With r2SCAN, we obtain for an interstitial hydrogen atom adjacent to the magnesium vacancy in MgO in Fm-3m (charge -1, atom: Mg with 6 O at 1.99 to 2.11 Å, 4.2 Å from the defect) a Bader charge of Mg (ground state) of 1.66 e and a change in the Bader charge of Mg (from the perfect crystal) of -0.01 e.